| Compound | Case | Theory | Remark | Result |
|---|---|---|---|---|
| adsorbed SiFN(CH<sub>3</sub>)<sub>2</sub> on Ni–Si-terminated NiSi(010) (lattice constants ordered b < a < c) | - | rev-vdW-DF2 | this method missed its lab check | ΔE<sub>f</sub> (references: CH<sub>4</sub>(g), NH<sub>3</sub>(g), SiH<sub>4</sub>(g), HF(g), H<sub>2</sub>(g)) -1.58 eV |
| SiHCl<sub>2</sub> adsorbed on Si-terminated IrSi(011) (axes b < a < c) with 19.1 Ir per nm² adsorbed beforehand | supercell area of 1.57 nm² | r2SCAN+rVV10//rev-vdW-DF2 | the same calculation in rev-vdW-DF2 missed its lab check on clean surfaces; an adsorbed state may be short-lived | ΔE<sub>f</sub> (vs. HCl(g), SiH<sub>4</sub>(g), H<sub>2</sub>(g)) -3.89 eV |
| adsorbed CH<sub>2</sub>CH(CH)O on Rh(100) | - | optB88-vdW//rev-vdW-DF2 | the same calculation in rev-vdW-DF2 missed its lab check | ΔE<sub>f</sub> (vs. CH<sub>4</sub>(g), H<sub>2</sub>O(g), H<sub>2</sub>(g)) 2.98 eV |
| Hf(NH2)(HI)I adsorbed on Hf/N-terminated HfN(100) | - | r2SCAN+rVV10//rev-vdW-DF2 | the same calculation in rev-vdW-DF2 missed its lab check; some starts fell apart, so it may be short-lived | formation energy referenced to solid Hf and gas-phase HI, NH<sub>3</sub> and H<sub>2</sub> -4.28 eV |
| oxygen vacancy near the interface of silicon (001) with Al<sub>2</sub>O<sub>3</sub> | 6.7 Å into the amorphous Al2O3 from interface 2, the lower (001) face of Si against Al2O3, at a site bonded to 3 Al, Fermi level at the VBM of Si, against O2 molecules | HSE | one site in one model; not checked against measurements | formation energy of the +1 charge state 5.41 eV; formation energy of the 0 charge state 6.30 eV |
| adsorbed NH<sub>2</sub>NH on Ru(10-15) bearing 0.6 preadsorbed 4-isopropyltoluene (p-cymene) molecules per nm² | 1.69 nm² cell, cymene: p-cymene | optB88-vdW//rev-vdW-DF2 | the same calculation in rev-vdW-DF2 missed its lab check on clean surfaces; the search may have missed a lower arrangement of the layer | formation energy w.r.t. NH<sub>3</sub>(g) + H<sub>2</sub>(g) 0.30 eV |
| interstitial H near the interface of amorphous La2O3 on amorphous SiO2 | 1.8 Å into the amorphous La2O3 from interface 2, bonded to 1 O at charge +1, bonded to 3 La at charge -1, Fermi level at the VBM of amorphous La2O3, against H2 molecules | HISS | one site in one model; not checked against measurements | formation energy of the -1 charge state 3.39 eV |
| O_i in the interface region of Al<sub>2</sub>O<sub>3</sub> on Ga-terminated GaAs(001) | 1.4 Å into the amorphous Al2O3 from interface 2, the lower cation-terminated (001) face of GaAs against Al2O3, bonded to 1 Al + 1 O at charge 0, bonded to 1 Al + 1 Ga at charge -2, Fermi level at the VBM of GaAs, against O2 molecules | r²SCAN | one site in one model; not checked against measurements | formation energy of the 0 charge state 0.53 eV; formation energy of the -2 charge state -0.77 eV |